- CuBO2 (space group I-42d), (110) surface, 9.1 Å film: DFT-PBEsol calculated E_g 1.31 eV
- monoclinic ordered Hg0.2Zn0.8S0.2Te0.7Se0.1 (space group #5): hybrid DFT (HSE06) calculated E_g 1.39 eV
- MgNiIn (space group Pnma), (010) surface, 8.6 Å film: HSE03 calculated E_g 0.00 eV
- Sr3RhN3 (space group P63/m), (0001) surface, 5.3 Å film: PBEsol+DMFT calculated E_g 0.00 eV